Calculated properties

[HSE06] amorphous HfO2, palladium on the hafnium site, site average (remark: this method missed its lab check; a learned potential made the glass; often inside a band): vertical level above valence band (charge -3 to -4) = 5.63 eV, vertical level below conduction band (charge -3 to -4) = -0.01 eV